DFT results

With DFT-LDA, we obtain for Ge2Ni4Pd3PtTi2 (I4mm, #107) (remark: doubtful: it includes the strain energy of another functional's geometry) a ΔE_mix vs. P4mm Pd2Ni2GeTi and P4mm Pt2Ni2GeTi of -20.86 meV per atom.